First-principles data

Crystal  Space group  System  Functional  Effective mass of electrons [m_e]
ordered Sc₀.₅In₀.₅N  C2/m  biaxial ε_∥ = -0.5%, (001) plane  LDA  0.43
Al₃PAsSb  Imm2  -  BLYP  0.12